First-principles data

| crystal | system | method | remark | segregation energy from the ninth atomic layer to the top atomic layer, with that site's H gone to the gas as ½ H2 (negative if favourable) [eV] |
|---|---|---|---|---|
| H-covered Si(001)-2×1 | neutral Bi atom on Si's site, 2.36 nm² cell | HSE06-D3(BJ)//r2SCAN+rVV10 | r2SCAN+rVV10 missed its lab check; its electronic state is in doubt | -1.66 |